Calculated properties

With r2SCAN, we obtain for Ir3CaGe7 (R-3c) an unscreened Drude plasma frequency ħω_p of 2.63 eV, a smallest principal value of unscreened ħω_p of 2.02 eV, an energy of the lowest-lying plasmon of 18.65 eV, a solar absorptivity of the opaque material of 51 %, a T_vis of a 10 nm film of 21 % and a hyperbolic window width of 0.00 eV.
With r2SCAN+rVV10, we obtain for IrLa4Se3 (Cmmm) an unscreened Drude plasma frequency ħω_p of 2.35 eV, a smallest principal value of unscreened ħω_p of 2.10 eV, an energy of the lowest-lying plasmon of 11.43 eV, a solar absorptivity of the opaque material of 65 %, a T_vis of a 10 nm film of 65 % and a hyperbolic window width of 0.00 eV.
Calculations on Rh2TiMg (P4/mmm) with r2SCAN yield an unscreened Drude plasma frequency ħω_p of 2.78 eV, a smallest principal value of unscreened ħω_p of 2.17 eV, an energy of the lowest-lying plasmon of 12.47 eV, a solar absorptivity of the opaque material of 44 %, a T_vis of a 10 nm film of 27 % and a hyperbolic window width of 0.00 eV.
With r2SCAN, we obtain for FeMnNbTi (F-43m) an unscreened Drude plasma frequency ħω_p of 3.70 eV, an energy of the lowest-lying plasmon of 10.50 eV, a solar absorptivity of the opaque material of 42 %, a T_vis of a 10 nm film of 9 % and an average interband ε₂ between 800 and 2500 nm of 22.
With r2SCAN, we obtain for Zn16Cu7Hf6 (Fm-3m) an unscreened Drude plasma frequency ħω_p of 2.55 eV, an energy of the lowest-lying plasmon of 14.66 eV, a plasmonic figure of merit −ε′/ε″ at 633 nm of 0.22, a solar absorptivity of the opaque material of 37 %, a T_vis of a 10 nm film of 23 % and an average interband ε₂ between 800 and 2500 nm of 51.
Calculations on SnInAg2Ba (Imm2) with r2SCAN yield an unscreened Drude plasma frequency ħω_p of 4.10 eV, a smallest principal value of unscreened ħω_p of 3.48 eV, an energy of the lowest-lying plasmon of 10.35 eV, a solar absorptivity of the opaque material of 45 %, a T_vis of a 10 nm film of 19 % and a hyperbolic window width of 0.00 eV.
With r2SCAN, we obtain for Zn2Ni3Mg (P4/mmm) an unscreened Drude plasma frequency ħω_p of 5.73 eV, a smallest principal value of unscreened ħω_p of 5.35 eV, an energy of the lowest-lying plasmon of 14.88 eV, a plasmonic figure of merit −ε′/ε″ at 633 nm of 0.62, a solar absorptivity of the opaque material of 38 % and a T_vis of a 10 nm film of 36 %.
With r2SCAN, we obtain for MoNd2C2 (P42/mnm) an unscreened Drude plasma frequency ħω_p of 2.03 eV, a smallest principal value of unscreened ħω_p of 1.26 eV, a solar absorptivity of the opaque material of 49 %, a T_vis of a 10 nm film of 31 % and an average interband ε₂ between 800 and 2500 nm of 32.
Calculations on MgInSn2 (Cmcm) with r2SCAN yield an unscreened Drude plasma frequency ħω_p of 6.35 eV, a smallest principal value of unscreened ħω_p of 5.63 eV, an energy of the lowest-lying plasmon of 12.26 eV, a plasmonic figure of merit −ε′/ε″ at 633 nm of 0.74, a solar absorptivity of the opaque material of 23 % and a T_vis of a 10 nm film of 11 %.
With r2SCAN, we obtain for InAuMg5 (P4/mmm) an unscreened Drude plasma frequency ħω_p of 6.03 eV, a smallest principal value of unscreened ħω_p of 5.47 eV, an energy of the lowest-lying plasmon of 10.85 eV, a plasmonic figure of merit −ε′/ε″ at 633 nm of 0.68, a solar absorptivity of the opaque material of 27 % and a T_vis of a 10 nm film of 17 %.
Calculations on GaPd4Y5 (P4/mmm) with r2SCAN yield an unscreened Drude plasma frequency ħω_p of 4.83 eV, a smallest principal value of unscreened ħω_p of 3.97 eV, an energy of the lowest-lying plasmon of 11.27 eV, a plasmonic figure of merit −ε′/ε″ at 633 nm of 0.40, a solar absorptivity of the opaque material of 41 % and a T_vis of a 10 nm film of 39 %.
Calculations on Y2Rh2Au (P4/mbm) with r2SCAN yield an unscreened Drude plasma frequency ħω_p of 3.73 eV, a smallest principal value of unscreened ħω_p of 3.49 eV, an energy of the lowest-lying plasmon of 11.52 eV, a plasmonic figure of merit −ε′/ε″ at 633 nm of 0.03, a solar absorptivity of the opaque material of 43 % and a T_vis of a 10 nm film of 19 %.
Calculations on Ag3Pt (Pm-3m) with r2SCAN yield an unscreened Drude plasma frequency ħω_p of 7.16 eV, a plasmonic figure of merit −ε′/ε″ at 633 nm of 0.69, a solar absorptivity of the opaque material of 32 %, a T_vis of a 10 nm film of 36 % and an average interband ε₂ between 800 and 2500 nm of 13.
Calculations on AuSr3Ba (Pm-3m) with r2SCAN yield an unscreened Drude plasma frequency ħω_p of 2.38 eV, an energy of the lowest-lying plasmon of 4.17 eV, an energy width of the transparent range above the plasmon of 0.15 eV, a plasmonic figure of merit −ε′/ε″ at 633 nm of 0.65, a solar absorptivity of the opaque material of 39 % and a T_vis of a 10 nm film of 50 %.
Calculations on ZnNi6V (P4/mmm) with r2SCAN yield an unscreened Drude plasma frequency ħω_p of 2.66 eV, a smallest principal value of unscreened ħω_p of 2.29 eV, an energy of the lowest-lying plasmon of 11.86 eV, a plasmonic figure of merit −ε′/ε″ at 633 nm of 0.43, a solar absorptivity of the opaque material of 30 % and a T_vis of a 10 nm film of 12 %.
Calculations on Pt4Ta3 (I4/mmm) with r2SCAN yield an unscreened Drude plasma frequency ħω_p of 4.21 eV, a smallest principal value of unscreened ħω_p of 2.81 eV, an energy of the lowest-lying plasmon of 15.55 eV, a solar absorptivity of the opaque material of 47 %, a T_vis of a 10 nm film of 21 % and a hyperbolic window width of 0.00 eV.
With r2SCAN, we obtain for ZnAgCuRh (F-43m) an unscreened Drude plasma frequency ħω_p of 5.57 eV, a plasmonic figure of merit −ε′/ε″ at 633 nm of 0.30, a solar absorptivity of the opaque material of 39 %, a T_vis of a 10 nm film of 31 % and an average interband ε₂ between 800 and 2500 nm of 26.
With r2SCAN, we obtain for NiBaGe3 (I4mm) an unscreened Drude plasma frequency ħω_p of 4.58 eV, a smallest principal value of unscreened ħω_p of 3.75 eV, an energy of the lowest-lying plasmon of 12.91 eV, a solar absorptivity of the opaque material of 43 %, a T_vis of a 10 nm film of 22 % and a hyperbolic window width of 0.00 eV.
With r2SCAN, we obtain for Al2AuMgBa (Imm2) an unscreened Drude plasma frequency ħω_p of 4.35 eV, a smallest principal value of unscreened ħω_p of 4.01 eV, an energy of the lowest-lying plasmon of 10.94 eV, a plasmonic figure of merit −ε′/ε″ at 633 nm of 0.17, a solar absorptivity of the opaque material of 39 % and a T_vis of a 10 nm film of 24 %.
Calculations on Al2Au2Ba3 (Immm) with r2SCAN yield an unscreened Drude plasma frequency ħω_p of 3.00 eV, a smallest principal value of unscreened ħω_p of 2.06 eV, an energy of the lowest-lying plasmon of 8.46 eV, a plasmonic figure of merit −ε′/ε″ at 633 nm of 0.57, a solar absorptivity of the opaque material of 42 % and a T_vis of a 10 nm film of 42 %.
Calculations on Sn3ZnPd4Sr2 (P-4m2) with r2SCAN yield an unscreened Drude plasma frequency ħω_p of 4.68 eV, a smallest principal value of unscreened ħω_p of 3.80 eV, an energy of the lowest-lying plasmon of 11.33 eV, a plasmonic figure of merit −ε′/ε″ at 633 nm of 0.86, a solar absorptivity of the opaque material of 33 % and a T_vis of a 10 nm film of 41 %.
With r2SCAN, we obtain for Ba2Zn3 (Immm) an unscreened Drude plasma frequency ħω_p of 3.32 eV, a smallest principal value of unscreened ħω_p of 2.30 eV, an energy of the lowest-lying plasmon of 9.24 eV, a plasmonic figure of merit −ε′/ε″ at 633 nm of 0.58, a solar absorptivity of the opaque material of 42 % and a T_vis of a 10 nm film of 41 %.
With r2SCAN, we obtain for CoInSb (F-43m) an unscreened Drude plasma frequency ħω_p of 3.65 eV, an energy of the lowest-lying plasmon of 14.60 eV, a solar absorptivity of the opaque material of 46 %, a T_vis of a 10 nm film of 22 % and an average interband ε₂ between 800 and 2500 nm of 28.
Calculations on InAgRhLa2 (P21/m) with r2SCAN yield an unscreened Drude plasma frequency ħω_p of 2.52 eV, a smallest principal value of unscreened ħω_p of 1.96 eV, an energy of the lowest-lying plasmon of 11.37 eV, a solar absorptivity of the opaque material of 44 %, a T_vis of a 10 nm film of 27 % and a hyperbolic window width of 0.00 eV.